With r²SCAN+rVV10, we obtain for neutral Cu on the Sn site (Cu_Sn) in CuSnBiSe3 in P21/m, monoclinic (24-atom supercell) a total magnetic moment per cell of 1 μB and a largest local magnetic moment (spin contribution) of 0.225 μB.